Computed values

1. a shorted capacitor of polar (Pca21) Hf0.5Zr0.5O2 (111) between Rh(111) electrodes, 6 cation planes thick, ordered alloy, fcc Rh strained to fit the film, abrupt single-domain model, polarization counted from cubic fluorite, with 1/2 F added for each outermost cation at its top interface, polarized toward the top interface, planes counted from the interface that the polarization points away from: r2SCAN+rVV10 (remark: not checked against measurements; the film became distorted at an interface) mean cation Bader charge q$_{Bader}$ in cation plane 1 2.59 e, mean cation Bader charge q$_{Bader}$ in cation plane 2 2.67 e, mean cation Bader charge q$_{Bader}$ in cation plane 3 2.67 e, mean cation Bader charge q$_{Bader}$ in cation plane 4 2.67 e, mean cation Bader charge q$_{Bader}$ in cation plane 5 2.67 e, mean cation Bader charge q$_{Bader}$ in cation plane 6 2.62 e
2. a shorted capacitor of wurtzite Al0.67Sc0.33N (0001) between Ti-ended TiN(111) electrodes, 8 cation planes thick, ordered alloy with zigzag chains of the rarer cation, rock-salt TiN strained to fit the film, abrupt single-domain model, with Ru in place of the metal of the electrode's first plane at its top interface, polarized away from the top interface, planes counted from the interface that the polarization points away from: r2SCAN+rVV10 (remark: not checked against measurements; the electrode is strained by up to 5.6%; an electrode reconstructed) mean cation Bader charge q$_{Bader}$ in cation plane 1 2.22 e, mean cation Bader charge q$_{Bader}$ in cation plane 2 2.23 e, mean cation Bader charge q$_{Bader}$ in cation plane 3 2.23 e, mean cation Bader charge q$_{Bader}$ in cation plane 4 2.23 e, mean cation Bader charge q$_{Bader}$ in cation plane 5 2.23 e, mean cation Bader charge q$_{Bader}$ in cation plane 6 2.23 e
3. short-circuited ZrN(111)/wz-Ga$_{0.67}$Sc$_{0.33}$N(0001)/ZrN(111) heterostructure with each electrode terminated by its Zr plane, 8 cation planes thick, ordered alloy with zigzag chains of the rarer cation, rock-salt ZrN strained to fit the film, single domain, planes counted from the interface that the polarization points away from: r2SCAN+rVV10 (remark: not checked against measurements; an interface reacted) mean cation Bader charge q$_{Bader}$ in cation plane 1 1.55 e, mean cation Bader charge q$_{Bader}$ in cation plane 2 1.67 e, mean cation Bader charge q$_{Bader}$ in cation plane 3 1.69 e, mean cation Bader charge q$_{Bader}$ in cation plane 4 1.70 e, mean cation Bader charge q$_{Bader}$ in cation plane 5 1.70 e, mean cation Bader charge q$_{Bader}$ in cation plane 6 1.69 e
4. polar o-phase (Pca21) Hf$_{0.5}$Zr$_{0.5}$O$_2$ (001) layer between two grounded Si-terminated CoSi$_2$ (001) contacts, 8 cation planes thick, ordered alloy, fluorite-type CoSi2 strained to fit the film, abrupt single-domain model, polarization counted from cubic fluorite, with 1/2 O removed and 1/2 F added for each outermost cation at its top interface, polarized away from the top interface, planes counted from the interface that the polarization points away from: r2SCAN+rVV10 (remark: not checked against measurements; the electrode is strained by up to 5.1%) mean cation Bader charge q$_{Bader}$ in cation plane 1 2.52 e, mean cation Bader charge q$_{Bader}$ in cation plane 2 2.67 e, mean cation Bader charge q$_{Bader}$ in cation plane 3 2.67 e, mean cation Bader charge q$_{Bader}$ in cation plane 4 2.67 e, mean cation Bader charge q$_{Bader}$ in cation plane 5 2.67 e, mean cation Bader charge q$_{Bader}$ in cation plane 6 2.67 e
5. short-circuited Ir/o-Hf$_{0.5}$Zr$_{0.5}$O$_2$/Ir heterostructure (polar Pca2_1 phase, all layers (111)-oriented), 6 cation planes thick, ordered alloy, fcc Ir strained to fit the film, abrupt single-domain model, polarization counted from cubic fluorite, with 1 O removed for each outermost cation at its top interface, polarized toward the top interface, planes counted from the interface that the polarization points away from: r2SCAN+rVV10 (remark: not checked against measurements) mean cation Bader charge q$_{Bader}$ in cation plane 1 2.60 e, mean cation Bader charge q$_{Bader}$ in cation plane 2 2.67 e, mean cation Bader charge q$_{Bader}$ in cation plane 3 2.67 e, mean cation Bader charge q$_{Bader}$ in cation plane 4 2.67 e, mean cation Bader charge q$_{Bader}$ in cation plane 5 2.67 e, mean cation Bader charge q$_{Bader}$ in cation plane 6 2.14 e